compound & space group & system & functional & remark & result \\
\hline
a-SiOC (9 at.% C, H-free, Si42C10O64 supercell) & - & reaction Si-C + CH3OH → Si-OCH3 + H-C of one molecule with one Si-C bond, for one 1.94 Å bond picked to give a low-energy transition state, where C bonded to 4 Si (at 106°, 110° and 114° to the bond) is displaced from Si bonded to 3 O and 1 C & r2SCAN+rVV10 & barely checked against measurements; the glass is a bond-switching model; probably about 0.2 eV too low, to judge by coupled cluster on molecules & TS energy (relative to the isolated molecule and bare glass) 0.25 eV; energy barrier relative to the most stable pre-reaction complex at the bond 0.99 eV \\
intermediate species in Hf–O bond rupture via F⁻ attack on Hf(OH)3-OHf(OH)3 (a molecular model of HfO2) in aqueous medium & - & 4 further explicit waters, etchant at 1 mol/L, a path on which the metal first binds the new group; at this point: with the bond whole and a new group other than water on the metal & B3LYP-D4/C-PCM & - & Hf–O_LG distance (LG: leaving group) 2.183 angstrom; new Hf–F bond length 2.028 angstrom; angle between the newly formed bond and the leaving-group bond 92 deg \\
diamond-cubic Ge & Fd-3m & Al on Ge's site next to S on Ge's site, at the measured lattice, charge 0, spin 1/2, about C3v symmetry, nucleus: S with 1 Al at 2.41 Å and 3 Ge at 2.51 to 2.52 Å, part of the defect, 2.51 Å from the atom with the most spin & DD-PBE0 on HSE06 geometries & the cell is far too small for this state; sensitive to the k-mesh; the isotropic part lacks core polarization & isotropic component of the sulfur-33 hyperfine interaction 204 MHz; uniaxial hyperfine constant (A∥ − a)/2 of sulfur-33 3.15 MHz \\
InAlP2 & P-4m2 & copper-on-aluminum substitution & HSE06 & this method missed its lab check & upper limit of the stable charge-state range 0.00 e; lowest thermodynamically stable charge state -2 e \\